In3NPAs in P3m1 by DFT-LDA => ΔHf 0.0 eV per atom
In2B3N4P in Imm2 by PET-OMat-S+D3(BJ) (machine-learned potential) => ΔHf -0.1 eV per atom